DFT results

Q: What does r2SCAN ΔSCF on r2SCAN+rVV10 geometries give for a Cl atom (bonded to Ta; Cl-Ta 2.32 Å; one of 2 alike) of intact adsorbed TaCl5 on (-111)-oriented monoclinic HfO$_2$ after surface hydroxylation (2.3 × 10¹⁴ terminal and 2.3 × 10¹⁴ bridging OH groups/cm²) (coverage 0.76 per nm²) (remark: not checked against measurements; a bond of the surface opens)?
A: The core-level Cl 2p3/2 binding-energy shift relative to Cl bonded to Ta in gaseous TaCl$_5$, a mean over 5 such atoms is -1.89 eV, the initial-state Cl 2p3/2 core-level shift vs. Cl bonded to Ta in gas-phase TaCl$_5$, averaged over 5 such atoms is -0.80 eV and the screening contribution to the Cl 2p3/2 CLS with respect to Cl bonded to Ta in TaCl$_5$(g), averaged over 5 such reference atoms is -1.09 eV.

Task: estimate the HSE06 ΔSCF on r2SCAN+rVV10 geometries result for a Cl atom (bonded to Mo) of intact adsorbed MoO2Cl2 on clean Si(100)-p(2×2) with buckled dimers (coverage 0.85 per nm²) (remark: not checked against measurements; at best metastable, as a reacted form is lower; less sure, as electrons probably drifted into a level that the hole pulls down).
Answer: Cl 2p3/2 binding energy shift relative to Cl bonded to Mo in gas-phase MoO$_2$Cl$_2$ -2.73 eV

Task: estimate the RPBE ΔSCF on r2SCAN+rVV10 geometries result for a Cl atom (in Cl4W; bonded to W, and to Cu of the surface; one of 4 alike) of the adsorbed product of the step WCl5 → WCl4* + Cl* on bare Cu(100) (coverage 0.99 per nm²) (remark: not checked against measurements; may be in another magnetic state; the product may have lower forms).
Answer: Cl 2p3/2 BE shift (after adding the work function of the surface without adsorbates, reference: Cl attached to H in HCl vapor) -4.54 eV

Task: estimate the HSE06 ΔSCF on r2SCAN+rVV10 geometries result for a Cl atom (in Cl4Ta; bonded to Ta; accepting an H bond from O; one of 3 alike) of the adsorbed product of the step O-H* + TaCl5 → O-TaCl4* + HCl on α-cristobalite SiO2(101) with 4.9 single silanols per nm² (coverage 0.61 per nm²) (remark: not checked against measurements; the product may have lower forms).
Answer: core-level Cl 2p3/2 binding-energy shift relative to Cl bonded to Ta in gaseous TaCl$_5$, a mean over 5 such atoms -1.21 eV

Task: estimate the RPBE ΔSCF on r2SCAN+rVV10 geometries result for a Cl atom (in Cl4Mo; bonded to Mo, and to Ir of the surface; Cl-Mo 2.50 Å, Cl-surface Ir 2.40 Å; one of 2 alike) of reacted MoCl5 (split into Cl4Mo (on Ir and O) and Cl (on Ir)) on Ir(111)-(2×2) with 0.25 ML of O in fcc sites (coverage 0.98 per nm²) (remark: not checked against measurements; other products may be lower).
Answer: Cl 2p3/2 BE shift (after adding the work function of the surface without adsorbates, reference: Cl attached to H in HCl vapor) -3.75 eV

Task: estimate the r2SCAN ΔSCF on r2SCAN+rVV10 geometries result for a Cl atom (in Cl4W; bonded to W, and to 2 Ti of the surface; one of 4 alike) of the adsorbed product of the step WCl5 → WCl4* + Cl* on bare Ti(0001) (coverage 0.84 per nm²) (remark: not checked against measurements; the product may have lower forms).
Answer: Cl 2p3/2 BE shift (after adding the work function of the surface without adsorbates, reference: Cl attached to H in HCl vapor) -3.10 eV, Cl 2p3/2 BE shift, initial-state part (adsorbate-free surface WF added, reference: Cl bonded to H in gas-phase HCl) 1.05 eV and electronic relaxation part of the work-function-corrected chlorine 2p3/2 XPS shift vs. Cl attached to H in HCl vapour (Φ of the adsorbate-free surface added) -4.15 eV

Q: What does HSE06 ΔSCF on r2SCAN+rVV10 geometries give for a Cl atom (bonded to Hf, and to Ga of the surface; one of 4 alike) of intact adsorbed HfCl4 on bare GaN(10-10) (coverage 1.01 per nm²) (remark: not checked against measurements)?
A: The Cl 2p3/2 binding energy shift relative to Cl bonded to Hf in gas-phase HfCl$_4$ is -1.99 eV.

Q: What does PBEsol ΔSCF on r2SCAN+rVV10 geometries give for a Cl atom (bonded to Ti of the surface) of the adsorbed product of the step ZrCl4 → ZrCl3* + Cl* on clean (100) surface of TiN (coverage 0.86 per nm²) (remark: not checked against measurements; the product may have lower forms)?
A: The Cl 2p3/2 BE shift (after adding the work function of the surface without adsorbates, reference: Cl attached to Zr in ZrCl$_4$ vapor) is -5.08 eV.

Task: estimate the HSE06 ΔSCF on r2SCAN+rVV10 geometries result for a Cl atom (bonded to Zr; one of 2 alike) of intact adsorbed ZrCl4 on β-Si$_3$N$_4$(10-10) surface with 4.5 NH$_2$ and 4.5 NH groups per nm² (coverage 0.76 per nm²) (remark: not checked against measurements).
Answer: Cl 2p3/2 binding energy shift relative to Cl bonded to Zr in gas-phase ZrCl$_4$ -3.78 eV

Task: estimate the PBEsol ΔSCF on r2SCAN+rVV10 geometries result for a Cl atom (in Cl4MoO; bonded to Mo, and to Ta of the surface; one of 3 alike) of reacted MoOCl4 (split into Cl4Mo (on N and Ta) and O (on Ta)) on adsorbate-free cubic-phase TaN(100) with structural distortion (coverage 0.65 per nm²) (remark: not checked against measurements; the thin slab distorts; the surface is metastable, as it has a lower form; the slab is probably too thin, so it may be 0.4 eV off; other products may be lower).
Answer: Cl 2p3/2 BE shift (after adding the work function of the surface without adsorbates, reference: Cl attached to Mo in MoOCl$_4$ vapor) -3.09 eV